Simulation summary

PBEsol on HSE06 geometries gives the Y(Zr)–H(i) complex in monoclinic zirconium oxide (space group No. 14) (charge -1, spin 1/2, about C1 symmetry, nucleus: Y with 7 O at 2.16 to 2.36 Å, part of the defect, 4.25 Å from the atom with the most spin) (remark: this charge is never the stable one) a net spin on the atom (in its Voronoi cell) of 0.000 electrons.
r2SCAN on HSE06 geometries gives the Ca(Hf)–Cu(i) complex in monoclinic hafnium dioxide (charge 0, spin 1/2, about C1 symmetry, nucleus: Cu with 4 O at 1.90 to 1.94 Å, 1 Ca at 2.52 Å and 1 Hf at 2.58 Å, part of the defect and with the most spin) a net spin on the atom (in its Voronoi cell) of 0.581 electrons.
r2SCAN on HSE06 geometries predicts that O on As's site next to Se on As's site in zinc-blende GaAs (space group F-43m) (charge +1, spin 1/2, about Cs symmetry, nucleus: As with 4 Ga at 2.45 to 2.46 Å, 6.22 Å from the atom with the most spin, mean of 2 alike) (remark: this charge is never the stable one) has a net spin on the atom (in its Voronoi cell) of 0.020 electrons.
PBEsol on HSE06 geometries predicts that the F(O)–H(i) complex in zircon-type ZrSiO4 (charge +1, spin 1/2, about C1 symmetry, nucleus: F with 1 Si at 1.66 Å and 2 Zr at 2.35 to 2.54 Å, part of the defect, 2.35 Å from the atom with the most spin) (remark: this charge is never the stable one) has a net spin on the atom (in its Voronoi cell) of 0.033 electrons.
DD-PBE0 on HSE06 geometries gives Bi(Si) in c-elemental silicon (charge 0, spin 1/2, about Td symmetry, nucleus: Si with 4 Si at 2.36 Å, 4.48 Å from the atom with the most spin, mean of 6 alike) (remark: the cell is far too small for this state) a net spin on the atom (in its Voronoi cell) of 0.003 electrons.
HSE06 predicts that the Mn(Ga)–S(N) complex in hexagonal gallium mononitride (charge +1, spin 2, about Cs symmetry, nucleus: Ga with 4 N at 1.94 to 1.96 Å, 3.29 Å from the atom with the most spin, mean of 2 alike) has a net spin on the atom (in its Voronoi cell) of 0.008 electrons, a net s spin on the atom (in its PAW sphere) of 0.004 electrons and a net p spin on the atom (in its PAW sphere) of 0.005 electrons.
DD-PBE0 on HSE06 geometries gives the F(O)–Ta(Hf) complex in hafnium zirconate (HfZrO4) (space group No. 7) (polar orthorhombic phase, Hf and Zr in alternate (001) planes, charge -1, spin 1/2, on the O site with 2 Hf and 2 Zr at a mean 2.19 Å, about C1 symmetry, nucleus: Hf with 7 O at 2.09 to 2.29 Å, 3.32 Å from the atom with the most spin) (remark: this charge is never the stable one) a net spin on the atom (in its Voronoi cell) of 0.039 electrons.
HSE06 gives the B(Si)–Na(i) complex in alpha-quartz silicon(IV) oxide (space group No. 154) (charge -1, spin 1/2, about C1 symmetry, nucleus: Si with 4 O at 1.66 to 1.75 Å, with the most spin) (remark: this charge is never the stable one) a net spin on the atom (in its Voronoi cell) of 0.504 electrons, a net s spin on the atom (in its PAW sphere) of 0.102 electrons, a net p spin on the atom (in its PAW sphere) of 0.100 electrons and a net d spin on the atom (in its PAW sphere) of 0.028 electrons.
HSE06 gives Mg on Si's site in 3C-SiC (space group F-43m) (3C polytype, charge -1, spin 1/2, about C3v symmetry, nucleus: Si with 4 C at 1.82 to 1.90 Å, 3.78 Å from the atom with the most spin, mean of 6 alike) a net spin on the atom (in its Voronoi cell) of -0.001 electrons and a net p spin on the atom (in its PAW sphere) of -0.001 electrons.
PBEsol on HSE06 geometries predicts that Al on Sn's site next to Al on Sn's site in rutile SnO2 (space group P42/mnm) (charge 0, spin 1, about C1 symmetry, nucleus: Sn with 6 O at 2.02 to 2.23 Å, 3.74 Å from the atom with the most spin) (remark: not a gapped ground state in this method) has a net spin on the atom (in its Voronoi cell) of -0.006 electrons.
PBEsol on HSE06 geometries predicts that Y on La's site next to a vacancy of O in hexagonal La2O3 (space group P-3m1) (charge +1, spin 1/2, on the O site with 6 La at a mean 2.73 Å, about Cs symmetry, nucleus: La with 6 O at 2.30 to 2.72 Å, with the most spin, mean of 2 alike) has a net spin on the atom (in its Voronoi cell) of 0.125 electrons.
PBEsol on HSE06 geometries gives the Mg(In)–P(In) complex in ZB indium monophosphide (charge 0, spin 1/2, about C1 symmetry, nucleus: In with 4 P at 2.54 to 2.61 Å, 6.43 Å from the atom with the most spin) a net spin on the atom (in its Voronoi cell) of 0.018 electrons.
PBEsol on HSE06 geometries predicts that the Hf(Al)–O(N) complex in wurtzite aluminium nitride (space group No. 186) (charge +1, spin 1/2, about C1 symmetry, nucleus: Hf with 3 N at 1.99 to 2.10 Å and 1 O at 2.13 Å, part of the defect and with the most spin) has a net spin on the atom (in its Voronoi cell) of 0.310 electrons.
PBEsol on HSE06 geometries predicts that Rh(In) in c-indium sesquioxide (charge +2, spin 1, on the In site with 6 O at a mean 2.18 Å, about Ci symmetry, nucleus: Rh with 6 O at 1.87 to 2.03 Å, part of the defect and with the most spin) has a net spin on the atom (in its Voronoi cell) of 0.968 electrons.
r2SCAN on HSE06 geometries predicts that Ag(i) in β-trisilicon tetranitride (charge -2, spin 1/2, about Cs symmetry, nucleus: Ag with 6 N at 2.55 to 2.89 Å and 5 Si at 2.63 to 2.92 Å, part of the defect, 2.7 Å from the atom with the most spin) (remark: this charge is never the stable one) has a net spin on the atom (in its Voronoi cell) of 0.135 electrons.
DD-PBE0 on HSE06 geometries gives Zn on Y's site in cubic Y2O3 (space group Ia-3) (charge +1, spin 1, on the Y site with 6 O at a mean 2.28 Å, about C2 symmetry, nucleus: Y with 6 O at 2.21 to 2.34 Å, 2.34 Å from the atom with the most spin, mean of 2 alike) (remark: a lower, rearranged state exists) a net spin on the atom (in its Voronoi cell) of -0.007 electrons.
PBEsol on HSE06 geometries gives Rh on Al's site in α-Al2O3 (space group R-3c) (charge +1, spin 1/2, about C1 symmetry, nucleus: Rh with 6 O at 1.94 to 1.98 Å, part of the defect and with the most spin) a net spin on the atom (in its Voronoi cell) of 0.596 electrons.
HSE06 gives Tc(Ti) in tetragonal strontium titanium oxide (space group No. 140) (charge 0, spin 3/2, about C1 symmetry, nucleus: Ti with 6 O at 1.88 to 2.05 Å, 3.9 Å from the atom with the most spin, mean of 3 alike) (remark: some of the distortion may be the host's own) a net spin on the atom (in its Voronoi cell) of 0.018 electrons and a net d spin on the atom (in its PAW sphere) of 0.017 electrons.
PBEsol on HSE06 geometries predicts that Ru on Ti's site in rutile TiO2 (space group P42/mnm) (charge +1, spin 3/2, about D2h symmetry, nucleus: Ti with 6 O at 1.93 to 2.02 Å, 3.59 Å from the atom with the most spin, mean of 4 alike) has a net spin on the atom (in its Voronoi cell) of 0.013 electrons.
r2SCAN on HSE06 geometries predicts that Be on C's site next to N on C's site in C (space group Fd-3m) (charge +1, spin 1, about C3v symmetry, nucleus: C with 4 C at 1.49 to 1.55 Å, 1.49 Å from the atom with the most spin, mean of 3 alike) has a net spin on the atom (in its Voronoi cell) of 0.007 electrons.
DD-PBE0 on HSE06 geometries gives the C(B)–Si(B) complex in boron nitride (BN) (space group No. 216) (charge +1, spin 1/2, about Cs symmetry, nucleus: Si with 4 N at 1.63 to 1.69 Å, part of the defect, 2.84 Å from the atom with the most spin) (remark: this charge is never the stable one) a net spin on the atom (in its Voronoi cell) of 0.005 electrons.
r2SCAN on HSE06 geometries gives Ti on Hf's site next to a vacancy of O in HfSiO4 (space group I41/amd) (charge -1, spin 1/2, about Cs symmetry, nucleus: Si with 3 O at 1.68 to 1.69 Å, 3.37 Å from the atom with the most spin) a net spin on the atom (in its Voronoi cell) of -0.015 electrons.
PBEsol on HSE06 geometries predicts that the O(P)–S(P) complex in 3C-gallium monophosphide (charge +1, spin 1/2, about Cs symmetry, nucleus: P with 4 Ga at 2.36 Å, 5.98 Å from the atom with the most spin, mean of 2 alike) (remark: this charge is never the stable one) has a net spin on the atom (in its Voronoi cell) of 0.018 electrons.
r2SCAN on HSE06 geometries predicts that the C(Ge)–N(Ge) complex in diamond-cubic germanium (at the measured lattice, charge -2, spin 1/2, about C1 symmetry, nucleus: Ge with 4 Ge at 2.45 to 2.48 Å, 4.32 Å from the atom with the most spin) (remark: probably depends on the cell's size) has a net spin on the atom (in its Voronoi cell) of 0.035 electrons.